Calculated properties

| formula | symmetry | case | functional | lowest of the three local vibrational mode energies of H (host atoms fixed) [meV] | H vibrational energy ħω (middle of three modes, frozen host lattice) [meV] | vibrational quantum hν of H in a rigid host (stiffest of three modes) [meV] |
|---|---|---|---|---|---|---|
| Ti3SiC2 | P6_3/mmc | H at a vacancy trap on the Si sublattice, H coordinated by 3 Ti | r2SCAN meta-GGA | 124 | 143 | 143 |